Computed values

Within r²SCAN, KMg4Sb3 (R-3m) is found to have a directionally averaged hole effective mass (harmonic mean) of 0.317 m_e.